Simulation summary

compound & space group & functional & result \\
\hline
BaAu₁₂ & #226 & DFT (r2SCAN) & density 15.26 g/cm³; energy above competing phases 18 meV/atom; cohesive energy 3.53 eV/atom; states at Fermi level 0.32 per eV per atom \\
Ag₂ZnSiO₄ & #20 & DFT (r2SCAN) & density 5.85 g/cm³; energy above competing phases 26 meV/atom; cohesive energy 4.50 eV/atom \\